r²SCAN predicts that Ni$_4$PdW (F$\bar{4}$3m) has a mean density of states in a window of roughly ±0.2 eV centred on E$_F$ of 0.783 states/eV per atom, an unscreened plasma energy averaged over polarisation directions of 2.393 eV and a ⟨ρλ⟩ (orientational average) of 19.39 10⁻¹⁶ Ω m². r²SCAN gives Ba$_3$B$_2$Ti$_3$O$_{12}$ (P$\bar{6}$2m) (+1.6% biaxial strain parallel to (0001)) a lowest Γ-point phonon frequency excluding acoustic modes (imaginary reported as negative) of -50.60 cm⁻¹, an average high-frequency dielectric constant of 4.540, an isotropically averaged refractive index n(λ → ∞) of 2.131 and an optical birefringence (extraordinary minus ordinary) of 0.170. r²SCAN predicts that GaIr$_3$YGd (R3m) has a K$_0$ of 173 GPa. SevenNet-l3i5 (machine-learned potential) gives InGaAl4N3P3 (Cm) (+1.5% uniaxial strain along [100]) a lowest Γ-point phonon frequency excluding acoustic modes (imaginary reported as negative) of 77.57 cm⁻¹. GGA-PBEsol predicts that BiAgF$_4$ (I4$_1$/amd) (+0.8% biaxial strain parallel to (001)) has a strain-induced change in total energy of 0.683 meV atom⁻¹ and an average in-plane normal stress (+ tensile, − compressive) of 0.908 GPa. r²SCAN gives Ag$_4$O$_3$ (I4$_1$/amd) (at the lattice parameters of Cu$_4$O$_3$) a mean density of states in a window of roughly ±0.4 eV centred on E$_F$ of 0.386 states/eV per atom. Tersoff (force field) gives ordered Ge$_{0.6}$Si$_{0.4}$ (R$\bar{3}$m) (+4.5% biaxial strain parallel to (0001)) a strain-induced change in total energy of 49.26 meV atom⁻¹ and an average in-plane normal stress (+ tensile, − compressive) of 7.562 GPa. WC gives ZnPd$_3$ (Pm$\bar{3}$m) (-1.5% biaxial strain parallel to (001)) (remark: without LO-TO splitting) a top zone-centre optical mode of 236 cm⁻¹. HSE12s gives ZnSrSi$_2$N$_4$ (I$\bar{4}$) (at the lattice parameters of CaZnSi$_2$N$_4$) a calculated band gap E$_g$ of 3.80 eV. PET-OMAD-S (machine-learned potential) gives GeSi3 (P-4m2) (+0.75% biaxial strain in the (001) plane) an average lattice thermal conductivity at 300 K of 64.35 W/m·K, an in-plane (⊥ c) lattice thermal conductivity at 300 K of 68.28 W/m·K, a lattice thermal conductivity κ$_L$ along c at 300 K of 56.49 W/m·K and a κ$_l$,avg (300 K, no isotope scattering) of 70.80 W/m·K. Experimentally, Si0.75Ge0.25 (alloy, amorphous) has a thermal conductivity of 0.76 W/(m K) (298 K, cross-plane, sputtered film) and a thermal conductivity of 0.76 W/(m K) (298 K, sputtered film, out-of-plane). rev-vdW-DF2 predicts that Y$_2$Se$_3$ (R$\bar{3}$m) has a mean atomic volume of 28.2 Å^3/atom. r²SCAN gives GaCaN (P4$_2$/mmc) a calculated band gap E$_g$ of 0.00 eV.